Computed values

We ran DFT (PBE) on LaTiFe<sub>4</sub>Si<sub>4</sub> (C2/m) (ε_[010] = +1.5%, uniaxial) and found that its unit-cell parameter a is 10.15 angstrom, its b is 3.990 angstrom, its lattice parameter c is 7.809 angstrom, its D<sub>calc</sub> is 5.910 g/cm3, its avg. NN distance r<sub>NN</sub> is 2.378 angstrom and its shortest Si–neighbor distance in the first coordination shell is 2.196 angstrom.
We ran DFT (PBE) on diiron silicide (P-3m1) and found that its unit-cell parameter a is 3.926 angstrom, its lattice parameter c is 4.834 angstrom, its D<sub>calc</sub> is 7.193 g/cm3 and its avg. NN distance r<sub>NN</sub> is 2.384 angstrom. In experiments on it, a = 4.052 Å (hexagonal). In experiments on Fe2Si (phase not stated), the density is 7 g/cm³.
When LuIn<sub>2</sub>Ge (P4/mmm) is calculated with DFT (PBEsol), the bulk modulus is 72 GPa.
We ran PET-OMAD-S (machine-learned potential) on BaTiO3 (Amm2) (-0.5% biaxial strain in the (001) plane) and found that its strain energy E<sub>s</sub> is 0.671 meV/atom and its average in-plane stress (tensile positive) is -1.704 GPa.